DFT results

YScInN3 in P3m1, +1.5% shear, axes [11-20] and [1-100] by PBE → mean nearest-neighbor separation 2.322 angstrom, shortest Y–neighbor distance in the first coordination shell 2.383 angstrom, longest Y bond length in the first coordination shell 2.401 angstrom
SrSn2Sb2 in P-3m1, cell parameters taken from SrZn2Sb2 by r²SCAN → mean nearest-neighbor separation 2.933 angstrom, mean Sn-site bond distance (CN = 4) 3.010 angstrom
HfPtSi in Pnma, +3% strain along [001], no Poisson relaxation by PBEsol → mean nearest-neighbor separation 2.583 angstrom, shortest Si–neighbor distance in the first coordination shell 2.505 angstrom, longest Si bond length in the first coordination shell 2.841 angstrom
InSbSTe2, 2D sheet by PBEsol → mean nearest-neighbor separation 2.826 angstrom, out-of-plane distance between the outermost atoms 6.744 angstrom, lattice parameter a 4.129 angstrom, mean In-site bond distance (CN = 6) 2.960 angstrom
PtNiTe2 in R3m, +1.6% biaxial strain parallel to (0001), zero out-of-plane strain by PBEsol → mean nearest-neighbor separation 2.549 angstrom, shortest Pt–neighbor distance in the first coordination shell 2.597 angstrom, longest Pt bond length in the first coordination shell 2.617 angstrom
RuPtPdNi in Pmmm, cell parameters taken from FePtPdNi by PBEsol → mean nearest-neighbor separation 2.627 angstrom, mean Ru-site bond distance (CN = 12) 2.648 angstrom
HfTiO4 in P-421m, -2.4% biaxial strain parallel to (110), zero out-of-plane strain by PBE → mean nearest-neighbor separation 1.957 angstrom, shortest Ti–neighbor distance in the first coordination shell 1.925 angstrom, longest Ti bond length in the first coordination shell 2.017 angstrom
RhCo in P-6m2, +1.5% biaxial strain parallel to (11-20), zero out-of-plane strain by PBEsol → mean nearest-neighbor separation 2.595 angstrom, shortest Rh–neighbor distance in the first coordination shell 2.595 angstrom, longest Rh bond length in the first coordination shell 2.649 angstrom
P2SeS2, 2D sheet, cell parameters taken from As2SeS2 by PBE → mean nearest-neighbor separation 2.197 angstrom, out-of-plane distance between the outermost atoms 2.807 angstrom, mean P-site bond distance (CN = 3) 2.223 angstrom
BaCaH4 in Pmn21, on the lattice of SrCaH4 by PBEsol → mean nearest-neighbor separation 2.300 angstrom, mean Ba-site bond distance (CN = 9) 2.567 angstrom
In3GaSe4, 2D sheet, in-plane εxx = εyy = +2% by PBEsol → mean nearest-neighbor separation 2.587 angstrom, out-of-plane distance between the outermost atoms 5.244 angstrom, shortest Ga–neighbor distance in the first coordination shell 2.486 angstrom, longest Ga bond length in the first coordination shell 2.628 angstrom
MoSSe, 2D sheet, cell parameters taken from GeSSe by PBE → mean nearest-neighbor separation 2.506 angstrom, out-of-plane distance between the outermost atoms 2.986 angstrom, mean Mo-site bond distance (CN = 6) 2.531 angstrom
TaNbC2 in P4/mmm, +2% biaxial strain parallel to (110), zero out-of-plane strain by PBEsol → mean nearest-neighbor separation 2.226 angstrom, shortest C–neighbor distance in the first coordination shell 2.226 angstrom, longest C bond length in the first coordination shell 2.270 angstrom
In2GaP3 in Imm2, +3.38% shear, axes [010] and [100] by PBEsol → mean nearest-neighbor separation 2.419 angstrom, shortest In–neighbor distance in the first coordination shell 2.525 angstrom, longest In bond length in the first coordination shell 2.542 angstrom
Ga4AlP5 in I-4, cell parameters taken from Ga4AlAs5 by PBEsol → mean nearest-neighbor separation 2.453 angstrom, mean P-site bond distance (CN = 4) 2.454 angstrom
TlSbO2 in P4mm, -2.25% biaxial strain in the (001) plane, other dimensions held by PBE+D3(BJ) → mean nearest-neighbor separation 2.190 angstrom, shortest Tl–neighbor distance in the first coordination shell 2.512 angstrom, longest Tl bond length in the first coordination shell 2.512 angstrom